{"formula": "amorphous InGaZnO4 of low density (5.24 g/cm³)", "case": "O atom (bonded to 2 In and 1 Ga; to 1 In, 1 Ga and 1 Zn without the defect; 3.81 Å from the defect) at an O vacancy holding two H (charge +2; as one H on metal and a hydroxyl; the missing O was bonded to 2 In and 2 Zn; nearest metals Zn at 1.9 Å, Zn at 2.0 Å, In at 2.3 Å, In at 2.7 Å and Ga at 3.5 Å)", "xc": "HSE06 on r2SCAN geometries", "remark": "such values missed their lab check; a learned potential made the glass", "C_Q(¹⁷O) [MHz]": -2.89}